r2SCAN on HSE06 geometries run on monoclinic ZrO2 [P21/c], Mn on Zr's site, charge 0, spin 3/2, about C1 symmetry, nucleus: Zr with 7 O at 2.04 to 2.26 Å, 3.12 Å from the atom with the most spin (remark: not checked against measurements) finished: quadrupole interaction constant eQV_zz/h for zirconium-91 = -19.9 MHz